DFT results

Compound & Space group & Functional & Volume [Å³ per atom] \\
\hline
Mn3V9Si4 & Pm-3m & MACE-MPA-0 (machine-learned potential) & 12 \\
BaGeAs & P-6m2 & DFT (LDA) & 27 \\
AcNaTe₂ & R-3m & DFT (r2SCAN) & 37 \\
Sc₃NdO₈ & Cm & SevenNet-0 (machine-learned potential) & 12 \\
ZrSc₂O & P6₃/mmc & DFT (PBEsol) & 17 \\
Cd₄Rb₂Cs₂SbAs₃ & I4mm & hybrid DFT (HSE06) & 33 \\
PbGe2Si5 & Fmm2 & hybrid DFT (HSE06) & 23 \\
AcHO₂ & P2₁/m & MACE-MPA-0 (machine-learned potential) & 15 \\